Simulation summary

* Ba2CoSbO6 (C2/m, No. 12): r2SCAN+U heat of formation -2.27 eV atom⁻¹
* LiOsWO6 (P-31c, No. 163): r²SCAN heat of formation -1.84 eV atom⁻¹
* Tl2ZnSe4 (Fd-3m, No. 227): HSE06+D3 heat of formation -0.28 eV atom⁻¹
* LaMgSnI (P-3m1, No. 164): r2SCAN+rVV10 heat of formation -1.02 eV atom⁻¹
* YAuSe2 (C2/m, No. 12): r2SCAN+rVV10 heat of formation -1.26 eV atom⁻¹
* SrGd2Mg2 (I4/mmm, No. 139): GGA-PBE heat of formation -0.04 eV atom⁻¹
* Li4NdPt4 (I4/m): r²SCAN heat of formation -0.57 eV atom⁻¹
* KCoVO4 (Cc, No. 9): r2SCAN+U heat of formation -2.11 eV atom⁻¹
* Ca2P3Cl (C2/c, No. 15): r2SCANh heat of formation -1.28 eV atom⁻¹
* Ni3Rh5Pt (Imm2, No. 44): GGA-PBEsol heat of formation 0.02 eV atom⁻¹
* PrOs3B2 (P6/mmm): GGA-PBE heat of formation -0.22 eV atom⁻¹
* Ta2RhB2 (P4/mbm, No. 127): GGA-PBE heat of formation -0.67 eV atom⁻¹
* Li2PtO3 (lithium platinate) (C2/m, No. 12): r2SCAN+rVV10 heat of formation -1.52 eV atom⁻¹
* RbFeZnP2 (Cccm, No. 66): r²SCAN heat of formation -0.50 eV atom⁻¹
* Sc2ZrAs2Se2 (C2/m, No. 12): r2SCAN+rVV10 heat of formation -1.52 eV atom⁻¹
* Cs2CdI2Cl4 (P4/mmm, No. 123): r2SCAN+rVV10 heat of formation -1.52 eV atom⁻¹